DFT results

| Crystal | Symmetry | Functional | Remark | Result | observed |
|---|---|---|---|---|---|
| Cl6 Cs2 Ge1 | Fm3̄m, No. 225 | DFT (PBEsol) | - | direction-averaged optical dielectric constant 2.994; static refractive index n(0) averaged over directions 1.730; signed birefringence (nε − nω) 0.000 | refractive index = 1.68 (I1_1, at 589 nm) |
| Sc2InYN4 | P2/m | DFT (PBEsol) | doubtful | direction-averaged optical dielectric constant 10.37; static refractive index n(0) averaged over directions 3.220 | - |
| Ba2 Cd1 S4 Sr1 | P2/m, No. 10 | r2SCAN meta-GGA | - | direction-averaged optical dielectric constant 5.156; static refractive index n(0) averaged over directions 2.271 | - |
| Cd1 S4 Te2 Zn5 | Cm, No. 8 | DFT (PBEsol) | doubtful | direction-averaged optical dielectric constant 7.332; static refractive index n(0) averaged over directions 2.708 | - |